Relaxed structures from a DFT study of Si on B's site next to Si on B's site in BN (P63/mmc); at the measured lattice

They can include metastable forms, forms that only their symmetry keeps from distorting, and reference structures, such as a clean host or a free molecule. Many lattices were held, and may come from another functional. Learned potentials proposed many of the starting structures, and made any amorphous part.

A supercell with the defect (82 B, 84 N and 2 Si atoms, charge +1, net moment 1 μB), relaxed in HSE06:
168
Lattice="-8.764 6.5056 -6.661 -8.764 6.5056 6.661 8.764 6.5056 -6.661" pbc="T T T"
Si -1.348 12.217 -12.126
N -1.263 13.879 -11.84
N 0.1 11.506 -11.588
N -2.614 11.708 -11.1
N -2.49 10.104 -8.761
B -3.782 9.363 -8.419
B -1.194 9.363 -8.434
B -2.488 11.607 -8.446
B -6.255 9.384 -8.312
B 1.28 9.383 -8.312
B 3.777 9.386 -8.334
N -4.991 10.109 -8.318
N 0.015 10.109 -8.345
N 2.521 10.109 -8.316
B -4.999 11.562 -8.306
B 0.023 11.562 -8.342
N -6.242 12.279 -8.288
N -3.739 12.279 -8.314
N -1.237 12.279 -8.34
B -6.245 13.729 -8.296
B -3.74 13.737 -8.297
B -1.234 13.736 -8.319
N -4.992 14.449 -8.296
N -2.488 14.45 -8.317
B -4.993 15.897 -8.315
N -6.244 16.616 -8.337
N -7.512 7.238 -5.052
B -8.751 8.009 -5.08
B 6.232 8.028 -5.052
B -0.011 10.134 -5.051
N -2.504 11.572 -5.057
N -0.01 11.577 -5.065
B -1.257 12.298 -5.057
N -1.256 13.742 -5.058
N -6.221 5.064 -4.969
N -3.742 5.069 -5.008
N -1.259 5.072 -5.023
N 1.225 5.077 -5
B -7.462 5.785 -4.984
B -4.984 5.794 -4.996
B -2.502 5.795 -5.015
B -0.019 5.8 -5.017
N -5.004 7.239 -5.014
N -2.507 7.241 -5.021
N -0.014 7.245 -5.021
N 2.481 7.252 -4.999
N 4.975 7.277 -4.996
B -6.257 7.959 -5.028
B -3.756 7.961 -5.019
B -1.261 7.965 -5.027
B 1.232 7.97 -5.023
B 3.724 7.99 -5.022
N -8.756 9.442 -5.014
N -6.256 9.406 -5.024
N -3.754 9.405 -5.037
N -1.259 9.409 -5.049
N 1.236 9.413 -5.045
N 3.736 9.43 -5.039
B -7.499 10.141 -5.009
B -5.004 10.124 -5.025
B -2.507 10.129 -5.037
B 2.483 10.139 -5.046
B -10.02 10.153 -5.009
N -10.018 11.593 -4.987
N -7.499 11.578 -5.004
N -4.998 11.567 -5.027
B -8.752 12.289 -4.99
B -6.244 12.288 -5.009
B -3.751 12.293 -5.037
N -8.742 13.728 -4.955
N -6.234 13.727 -4.997
N -3.746 13.737 -5.034
B -7.476 14.436 -4.954
B -4.988 14.458 -5.011
B -2.501 14.465 -5.04
N -4.978 15.904 -5.005
B -6.213 16.626 -4.972
B 2.461 5.807 -4.946
N -7.442 15.874 -4.922
N 3.7 5.082 -4.8
B -9.984 14.431 -4.819
B -8.659 16.584 -4.815
B 4.912 5.858 -4.747
N -9.901 15.862 -4.608
Si -11.287 16.614 -4.025
N -1.231 12.282 -1.872
B -2.485 11.557 -1.769
B 0.016 11.556 -1.794
B -1.236 13.727 -1.81
N -2.487 14.447 -1.758
B -2.487 2.882 -1.713
B 0.013 2.882 -1.702
N -3.739 3.604 -1.681
N -1.235 3.605 -1.696
N 1.268 3.604 -1.657
B -6.24 5.051 -1.659
B -3.738 5.051 -1.665
B -1.237 5.051 -1.667
N -7.498 5.772 -1.665
N -4.992 5.773 -1.658
N -2.487 5.773 -1.659
B -7.495 7.222 -1.663
B -4.99 7.22 -1.657
B -2.487 7.22 -1.659
B 0.016 7.22 -1.654
N -8.748 7.943 -1.662
N -6.244 7.941 -1.66
N -3.739 7.942 -1.655
N -1.235 7.943 -1.663
N 1.269 7.942 -1.652
B -11.251 9.393 -1.656
B -8.746 9.391 -1.659
B -6.241 9.388 -1.66
B -3.738 9.388 -1.68
B -1.236 9.388 -1.708
B 1.267 9.389 -1.685
N -12.504 10.113 -1.655
N -9.999 10.113 -1.657
N -7.494 10.11 -1.656
N -4.99 10.11 -1.665
N -2.486 10.111 -1.72
N 0.016 10.111 -1.728
B -15.011 11.555 -1.689
B -4.987 11.555 -1.681
N -13.757 12.279 -1.656
N -6.24 12.278 -1.658
N -3.736 12.278 -1.725
B -13.767 13.718 -1.653
B -11.252 13.716 -1.661
B -6.237 13.722 -1.661
B -3.737 13.724 -1.727
N -15.01 14.447 -1.674
N -12.505 14.447 -1.665
N -9.998 14.448 -1.672
N -4.989 14.446 -1.683
B 1.265 5.051 -1.642
N 0.017 5.773 -1.65
B -12.506 11.556 -1.65
B -9.997 11.556 -1.646
B -7.49 11.555 -1.649
N -11.252 12.282 -1.645
N -8.745 12.279 -1.639
B -8.736 13.718 -1.641
N -7.493 14.446 -1.647
B -3.778 3.654 1.648
N -6.28 5.074 1.609
B -7.527 5.795 1.603
B -5.032 5.789 1.633
N -7.529 7.239 1.609
B -8.777 7.963 1.609
B -6.288 7.96 1.65
N -11.263 9.404 1.63
N -8.78 9.408 1.618
B -12.503 10.129 1.647
B -10.023 10.133 1.629
B -7.545 10.137 1.645
N -2.524 2.95 1.655
N -3.77 5.092 1.661
B -2.511 5.802 1.706
N -5.04 7.227 1.661
N -6.303 9.409 1.68
N -2.51 7.249 1.812
B -3.804 7.921 1.836
B -5.085 10.129 1.868
N -3.892 9.337 2.083
N -7.496 5.773 4.92
B -7.501 7.218 4.933
N -8.747 7.943 4.904
